Simulation summary

Mg₃Hg₂STe₄ in R3m, #160, +3% uniaxial strain along [1-100]; r²SCAN; calculated energy band gap: 0.65 eV
zinc titanium telluride (Zn₂TiTe₄) in I4̄2m, #121; HSE06; calculated direct gap Eg,dir: 1.640 eV
N3Cl in Cmc21; TASK; calculated energy band gap: 3.12 eV
Ta-Cu compound TaCu₅ in Cmmm, #65; r2SCAN+D3(BJ)-ATM; near-Fermi-level density of states (DOS, window half-width ≈ 0.2 eV): 0.542 states/eV per atom
AgAuIn3 in P2/m; r²SCAN; average distance from the Ag site to its 11 nearest neighbors: 3.086 Å
indium yttrium selenide (InYSe₂) in C2/c, #15, on the lattice of InBiSe2; WC; calculated energy band gap: 0.00 eV
CuGeF₆ in R3̄, #148; r²SCAN; V/N: 11.6 Å^3/atom
Au-Cu-Sn compound AuCu₃Sn₄ in C2/m, #12; PET-MAD-S 1.6 (machine-learned potential) (remark: without LO-TO splitting); highest optical phonon frequency at Γ: 221 cm^-1